cubic cesium thallium aluminum chloride Cs2TlAlCl6 [Fm-3m], (111) in-plane biaxial strain of +0.75% by r²SCAN -> hole mass (harmonic mean over directions) 1.361 m_e, energy relative to the unstrained cell 0.166 meV/atom, mean in-plane stress, positive in tension 0.188 GPa
monoclinic AsOF [P2_1] by LDA -> hole mass (harmonic mean over directions) 1.685 m_e
trigonal BaGeV2O8 [P-3m1] by TASK (remark: doubtful) -> hole mass (harmonic mean over directions) 2.018 m_e
Na2Mg2AsP [P-4m2], on the lattice of Na2Cd2AsP by PBEsol+D3 -> hole mass (harmonic mean over directions) 0.269 m_e
trigonal magnesium cadmium beryllium selenide MgCdBe2Se4 [P3m1] by r²SCAN -> hole mass (harmonic mean over directions) 0.473 m_e, shear modulus (Hill average) 22.84 GPa, Young's modulus (Hill average) 60.84 GPa, elastic constant C11 88.77 GPa, elastic constant C12 40.29 GPa
KRhS2 [R3m] by r²SCAN+rVV10 -> hole mass (harmonic mean over directions) 1.365 m_e
Na2PbMnP2O8 [P-3m1] by r²SCAN (remark: doubtful) -> hole mass (harmonic mean over directions) 2.990 m_e
tetragonal Zn2AlPN4 [I-4] by v2-sregTM -> hole mass (harmonic mean over directions) 1.176 m_e
hexagonal Sb2Si3S9 [P6_3/m], (0001) in-plane biaxial strain of +1% by rev-vdW-DF2 -> hole mass (harmonic mean over directions) 2.052 m_e, energy relative to the unstrained cell 0.760 meV/atom, mean in-plane stress, positive in tension 0.498 GPa
Al3PAsSb [P3m1] by PBEsol -> hole mass (harmonic mean over directions) 0.245 m_e, shear modulus (Hill average) 36.39 GPa, Young's modulus (Hill average) 92.60 GPa, elastic constant C11 122.3 GPa, elastic constant C12 42.43 GPa
monoclinic C4H5F2NO2 [P2_1/c], pressurized to 3 GPa by rVV10 (remark: doubtful) -> hole mass (harmonic mean over directions) 7.343 m_e
monoclinic C2H4O2SSe [Pc], pressurized to 6 GPa by TM -> hole mass (harmonic mean over directions) 1.166 m_e